DFT results

Crystal & Symmetry & System & Theory & Share of the lattice thermal conductivity that is tunnelling between modes at 300 K by the Boltzmann equation in r2SCAN, with one element's mass changed [%] & Share of the heat-carrying phonons' scattering that is by four-phonon collisions at 300 K by the Boltzmann equation in r2SCAN, with one element's mass changed [%] & Free path beyond which half of the heat is carried at 300 K by the Boltzmann equation in r2SCAN, with one element's mass changed [nm] & Lattice thermal conductivity along a at 300 K by the Boltzmann equation in r2SCAN, with one element's mass changed [W/(m K)] & Lattice thermal conductivity along b at 300 K by the Boltzmann equation in r2SCAN, with one element's mass changed [W/(m K)] & Lattice thermal conductivity along c at 300 K by the Boltzmann equation in r2SCAN, with one element's mass changed [W/(m K)] \\
\hline
Be$_{7}$GeN$_{6}$ & C222, No. 21 & temperature: 300, mass of: Ge, mass: 28.1 & Boltzmann equation in r²SCAN, with Ge's mass set to 28.1 & 1.14 & 2.5 & 75.0 & 41.28 & 48.88 & 45.31 \\
chalcopyrite zinc silicon nitride & - & temperature: 300, mass of: Si, mass: 72.6 & Boltzmann equation in r²SCAN, with Si's mass set to 72.6 & 0.36 & 3.1 & 323.8 & 60.38 & 60.38 & 70.07 \\
As$_{2}$HgSr$_{2}$ & Cmc2$_{1}$, No. 36 & temperature: 300, mass of: Hg, mass: 112.4 & Boltzmann equation in r²SCAN+rVV10, with Hg's mass set to 112.4 & 11.15 & 7.2 & 27.7 & 1.84 & 1.00 & 1.31 \\
zinc-blende MgSe & F-43m & temperature: 300, mass of: Mg, mass: 79.0 & Boltzmann equation in r²SCAN, with Mg's mass set to 79 & 0.84 & 13.5 & 60.8 & 16.58 & 16.58 & 16.58 \\